DFT results

When a neutral B interstitial in Ca2Pt3AuGe4 (P-4m2) (30-atom cell) is calculated with DFT (r2SCAN), the largest shift of a host atom is 0.548 Å.
When a neutral Te interstitial in BeHg6Te7 (R3, rhombohedral) (28-atom cell) is calculated with DFT (r2SCAN), the largest shift of a host atom is 1.631 Å.